Simulation summary

| formula | symmetry | case | theory | remark | result |
|---|---|---|---|---|---|
| α-cristobalite SiO2(101) surface with a single-silanol density of 4.9 nm⁻² | - | reaction O-SiH2(NEt2)* + H2O → O-SiH2(OH)* + HNEt2 (co-reactant's ligand exchange; following O-H* + SiH2(NEt2)2 → O-SiH2(NEt2)* + HNEt2; the grafted Si is bonded to one O of the surface), surface supercell of 1.63 nm² | r2SCAN+rVV10 | not checked against measurements | adsorption energy before reaction (negative if bound) -0.71 eV; reaction energy (from the separated reactants to the separated products) -0.26 eV; reaction energy (from the separated reactants to the separated products, at the best site found) -0.49 eV; reaction energy (from the separated reactants to the adsorbed products, before desorption) -1.13 eV; desorption energy of the gaseous product 0.88 eV |
| gas-phase reaction CH3OH → HCHO + H2 | - | - | transition-state theory on r2SCAN-D4//PBE0-D3(BJ) with Lindemann falloff | the same calculation in ωB97M-V missed its lab check on main-group rates | log10 of the rate constant in s⁻¹ (300 °C, in 100 Pa of N2) -19.3 |
| the gas-phase insertion TiCpCl3 + SiH2 → Ti(SiH2Cl)CpCl2 | - | - | ωB97X-D3(BJ) | - | Hirshfeld charge on the Ti in the product 0.27 e; Hirshfeld charge on the Si in the product 0.18 e |
| gas-phase reaction PH2(OiPr) → PH + iPrOH | - | - | r2SCAN-D4//PBE0-D3(BJ) | not checked against measurements; the products need a change of spin | activation enthalpy at 298 K (one step) 249.4 kJ/mol |
| BaPtAs2 | Cmcm, #63 | structure optimized with r2SCAN, axes chosen so that b > a > c | LAK | - | mean Fermi velocity 7.09 ×10⁵ m/s |
| bare (001) surface of C54-TiSi2 | - | surface Si atom (bonded to 2 Si and 4 Ti, and to B of the adsorbate; 0.1 Å above the adsorbate-free surface's top heavy atom) beside reacted B2H6 (rearranged), adsorbate coverage of 0.64 per nm² | r2SCAN ΔSCF on r2SCAN+rVV10 geometries | its lab check passed, but had no case like this; the thin slab distorts; the surface is metastable, as it has a lower form; other products may be lower | core-level Si 2p3/2 binding energy (from the Fermi level, calibrated to one measured line) 98.99 eV; core-level Si 2p3/2 binding-energy shift (relative to the substrate's own line) 0.02 eV; initial-state part of the Si 2p3/2 shift (relative to the substrate's own line) 0.04 eV; final-state (screening) part of the Si 2p3/2 shift (relative to the substrate's own line) -0.02 eV |
| HfO2(-111) (monoclinic, clean surface) | - | Al atom (bonded to 3 C, and to O of the surface) of intact adsorbed AlEt3, adsorbate coverage of 0.76 per nm² | HSE06 ΔSCF on r2SCAN+rVV10 geometries | its lab check passed, but had no case like this; its calibration, in a metal, may not carry over | core-level Al 2p3/2 binding energy (from the vacuum level of the adsorbate-free surface, calibrated to one measured line) 77.31 eV |
| MoP (molybdenum phosphide) | P-6m2, #187 | freestanding (0001) thin film (t = 0.48 nm), 3-layer slab, P-terminated on both sides | r2SCAN | this method missed its lab check on elements' work functions | work function 5.64 eV |